gaseous CBr2, name: dibromomethylene / ωB97X-D3(BJ) / ω_harm (mode 1 of 3, numbered by increasing wavenumber): 208 cm^-1 / ω_harm (mode 2 of 3, numbered by increasing wavenumber): 634 cm^-1 / ω_harm (mode 3 of 3, numbered by increasing wavenumber): 710 cm^-1
Al/Ru-terminated RuAl(110) with one Al atom 4.2 Å below the surface replaced by Cl / rev-vdW-DF2 / signed vertical distance of Cl above the clean slab's top atoms: -4.22 angstrom / off-site displacement of Cl: 0.34 angstrom / Cl–Ru NN distance: 2.36 angstrom / Cl–Al NN distance: 2.78 angstrom / Bader charge on Cl: -0.45 e / greatest distance moved by a host atom: 0.13 angstrom
N_S in free-standing monolayer penta-PdS2 / r2SCAN+rVV10 (remark: not checked against measurements) / neutral formation energy from N2 gas and α-S: 2.02 eV
the gas-phase dissociative electron attachment e⁻ + W(iPr)Cl5 → W(iPr)Cl4⁻ + Cl / ωB97M-V//ωB97X-D3(BJ) (remark: not checked against measurements; far from the other functionals) / reaction threshold energy from thermochemistry at 0 K: -1.29 eV
amorphous In-Ga-Zn-O (In:Ga:Zn = 2:1:1), In atom (neighbours O at 2.09, 2.13, 2.15, 2.60 and 2.61 Å; nearest metal Zn at 3.04 Å; 2.01 Å from the defect) with the most spin in its sphere at an O vacancy (charge +1; the missing O was bonded to 2 In and 2 Zn; nearest metals Zn at 1.8 Å, Zn at 1.9 Å, In at 2.0 Å, In at 2.4 Å and Ga at 3.7 Å) / HSE06 on r2SCAN geometries (remark: a learned potential made the glass; it may ionize in a larger cell; this form is never the stable one in HSE06) / integrated s spin density within the atom's PAW sphere: 0.074 electrons / p-orbital spin population in the atom's PAW sphere: 0.037 electrons / nd↑ − nd↓ in the atom's PAW sphere: 0.005 electrons
α-AlF3(01-12) with one added AlF3 unit, reaction Al* + 3 F* + Hhfac(g) → AlF2(hfac)(g) + HF(g) at the added Al atom (originally bonded to 5 F), 1.92 nm² cell / rev-vdW-DF2//r2SCAN+rVV10 (remark: r2SCAN+rVV10 missed its lab check on which materials etch) / overall reaction energy, normalized per atom removed: 2.05 eV
Mg_In with added H near the a-Al2O3/a-In3GaZn2O8 interface, 2.4 Å into the amorphous In3GaZn2O8 from interface 1 / HISS (remark: one site in one model; the same calculation in HSE06 missed its lab check) / E(+2/0) − EV, with EV of amorphous In3GaZn2O8: 1.59 eV
F⁺ elimination from C3F3⁺ in vacuum to yield CFCCF, parent molecule: trifluoropropargyl radical / ωB97M-V//ωB97X-D3(BJ) (remark: not checked against measurements; a ground state's spin is unsure) / dissociation energy D_0: 14.04 eV